crystal & symmetry & case & theory & cell volume per atom [A^3/atom] \\
\hline
TaSb2PO10 & Amm2 & - & PET-OMat-S (machine-learned potential) & 15 \\
trigonal ordered AlAs0.5P0.5 & No. 156 & (10-10)-plane biaxial strain: -1.5% & PBE+D3 & 21 \\
trigonal RuCoNiAl6 & No. 164 & (0001)-plane biaxial strain: -1% & DFT (PBEsol) & 15 \\
tetragonal ScNbO4 & No. 115 & - & revTPSS & 11 \\